DFT results

Q: What does r2SCAN give for ThSi (space group Pnma)?
A: The bulk modulus B_0 is 98 GPa.

Q: What does r2SCAN give for Mn2N (space group I41/amd)?
A: The bulk modulus B_0 is 93 GPa.

Q: What does r2SCAN give for Zr₃TaRu₄B₈ (space group Pm, No. 6)?
A: The bulk modulus B_0 is 254 GPa.

Q: What does r2SCAN give for Ta₆IrAu (space group Pm3̄, No. 200)?
A: The bulk modulus B_0 is 237 GPa.

Task: estimate the r2SCAN result for Mg3CdS4 (space group P-43m).
Answer: bulk modulus B_0 60 GPa

Q: What does r²SCAN+U give for Cu₂SiO₄ (space group I4₁/amd, No. 141)?
A: The bulk modulus B_0 is 114 GPa.

Q: What does r2SCAN give for NaTaO₂ (space group P6₃/mmc, No. 194)?
A: The bulk modulus B_0 is 172 GPa.

Q: What does r2SCAN give for Li₅Al₂CrNb₂O₁₀ (space group R3̄m, No. 166)?
A: The bulk modulus B_0 is 156 GPa.